First-principles data

intermetallic MnAg6Pt2 (Immm), spins alternating (110) planes; r²SCAN; electronic density of states near the Fermi level (within about 0.4 eV): 0.276 states/eV per atom; highest spin moment of any atom: 4.238 Bohr magnetons
Ga3PAs2 (C2/m), C2/m order with 50% unlike pairs; optB88-vdW; electronic density of states near the Fermi level (within about 0.4 eV): 0.461 states/eV per atom